DFT results

Within MACE-MPA-0+D3(BJ) (machine-learned potential), Sb2Se2ICl (C2/m) is found to have an atomic volume of 30.1 Å³ per atom.
Within DFT-r2SCAN, Cu4Sn (I4/m, No. 87) is found to have an atomic volume of 13.5 Å³ per atom.
Nb5Mo (Cmmm, No. 65) was studied in r2SCAN+SOC, where its atomic volume equals 17.6 Å³ per atom.
Nb3VCN2 (Immm, No. 71) was studied in vdW-DF2, where its atomic volume equals 12.3 Å³ per atom.